Computed values

## wurtzite GaN in P63mc, Ge on Ga's site next to Li on Ga's site, charge +1, spin 1, about C1 symmetry, nucleus: Ga with 4 N at 1.92 to 1.95 Å, 3.88 Å from the atom with the most spin
HSE06 results
remark: the isotropic part lacks core polarization
isotropic hyperfine parameter a(⁶⁹Ga): -52.5 MHz
⁶⁹Ga anisotropic hyperfine parameter b (A∥ = a + 2b): 0.69 MHz